Within r²SCAN+rVV10, C2H6O2N4 in P21/c is found to have a formation energy from the elements of -0.4 eV per atom. LaPd4CuSn2 in R-3m, rhombohedral was studied in r2SCAN, where its formation energy from the elements equals -0.6 eV per atom. Within r²SCAN+rVV10, La4SbTe7 in P-4m2, tetragonal is found to have a formation energy from the elements of -1.6 eV per atom. Within r²SCAN+rVV10, K5SrNbP4 in Cc, monoclinic is found to have a formation energy from the elements of -0.8 eV per atom. LaPd2B2C in I4/mmm, tetragonal was studied in r2SCAN, where its formation energy from the elements equals -0.6 eV per atom. Within r2SCAN, SrPd2In3 in Cmcm is found to have a formation energy from the elements of -0.6 eV per atom. Within r2SCAN, SrPtAgGa2 in P4/nmm, tetragonal is found to have a formation energy from the elements of -0.7 eV per atom. Sr2Mo2O5N in Pmmm, orthorhombic was studied in r²SCAN+U, where its formation energy from the elements equals -2.2 eV per atom. Within r²SCAN+U, Cs2MoF7 in C2/c is found to have a formation energy from the elements of -2.9 eV per atom. Within r²SCAN+rVV10, CH5N3 in P212121, orthorhombic is found to have a formation energy from the elements of -0.2 eV per atom. Ag2CuUCl8 in P2/m, monoclinic was studied in r²SCAN+rVV10, where its formation energy from the elements equals -1.3 eV per atom. Within r2SCAN, Zr3Ni2RhGa3 in P-62m is found to have a formation energy from the elements of -0.7 eV per atom. Within r2SCAN, Y2Ge5 in Pmmn is found to have a formation energy from the elements of -0.6 eV per atom. Zr2BrCl5 in Amm2, orthorhombic was studied in r²SCAN+rVV10, where its formation energy from the elements equals -2.0 eV per atom. Within r2SCAN, Mg2PtCu3 in R-3m, rhombohedral is found to have a formation energy from the elements of -0.4 eV per atom. AgMnPdO4 in Imma, orthorhombic was studied in r²SCAN+U, where its formation energy from the elements equals -1.0 eV per atom. Within r2SCAN, Eu2O2(CN2) in P-3m1, trigonal is found to have a formation energy from the elements of -1.9 eV per atom. Within r²SCAN+rVV10, C21H18O7 in P1, triclinic is found to have a formation energy from the elements of -0.3 eV per atom. Sc5GeO5 in C2/m, monoclinic was studied in r2SCAN, where its formation energy from the elements equals -2.7 eV per atom. Within r2SCAN, Pd2CuAl in Fm-3m is found to have a formation energy from the elements of -0.6 eV per atom. Within r2SCAN, LiIn5O8 in F-43m, cubic is found to have a formation energy from the elements of -1.8 eV per atom. Within r²SCAN+rVV10, Cs3TlTh2Te6 in C2/m, monoclinic is found to have a formation energy from the elements of -1.3 eV per atom. Within r²SCAN+rVV10, SrBiCuTe3 in P21/m, monoclinic is found to have a formation energy from the elements of -0.8 eV per atom. Within r2SCAN, VCo15Ni4 in P4/mmm, tetragonal is found to have a formation energy from the elements of 0.0 eV per atom. U3NbSb5 in P63/mcm, hexagonal was studied in r²SCAN+rVV10, where its formation energy from the elements equals -0.6 eV per atom. K3AcSb2Se6 in C2/m was studied in r²SCAN+rVV10, where its formation energy from the elements equals -1.2 eV per atom. Within r²SCAN+rVV10, C2H8N4O4S2 in P-1 is found to have a formation energy from the elements of -0.6 eV per atom. Within r2SCAN, Mg4RhPd2Au in R-3m is found to have a formation energy from the elements of -0.6 eV per atom. MgAu6Sb in P4/mmm, tetragonal was studied in r2SCAN, where its formation energy from the elements equals -0.1 eV per atom. Sr2MnPt4Ga3 in P-4m2 was studied in r2SCAN, where its formation energy from the elements equals -0.9 eV per atom. Within r2SCAN, NdScSi in I4/mmm, tetragonal is found to have a formation energy from the elements of -0.7 eV per atom. Within r²SCAN+rVV10, C17H15NO3 in P-1 is found to have a formation energy from the elements of -0.2 eV per atom.